Computed values

| Crystal | Symmetry | Method | Remark | Calculated band gap [eV] | measured |
|---|---|---|---|---|---|
| Mo3SeS5 | No. 33 | HSE06+D3 | - | 1.20 | - |
| CeSn7O16 | Fmmm | HSE06 | - | 3.23 | - |
| Dy2ScAlTeSe5 | No. 8 | HSE06 | 4f levels left out | 0.73 | - |
| RbSi3As3 | No. 31 | HSE06 | - | 1.41 | - |
| Pb2Re2O9 | No. 82 | r2SCAN | - | 3.02 | - |
| Ba2AuAs | No. 225 | r2SCAN+rVV10 | - | 0.80 | - |
| TiMoC2 | No. 194 | HSE06 | - | 0.00 | - |
| Tl2Pb3O4 | C2/c | HSE06 with spin-orbit coupling | - | 2.10 | - |
| Na2InAlSn4 | P21 | HSE06 | - | 0.65 | - |
| spinel CdSc2S4 | - | HSE06 | - | 1.96 | optical gap = 2.3 eV (spinel, optical absorption) |
| ZnGa3 | No. 221 | PBEsol | - | 0.00 | - |
| K2MoO2F4 | No. 8 | HSE06 | - | 5.15 | - |
| InGa5N6 | No. 157 | HSE06 | - | 2.62 | - |
| ordered Ba0.5Sr0.5ZrSe0.5S2.5 | No. 26 | r2SCANh | - | 1.88 | - |
| LiZnTaO4 | No. 74 | r2SCANh | - | 3.56 | - |
| Si2BP | No. 122 | an optimally tuned hybrid | - | 0.97 | - |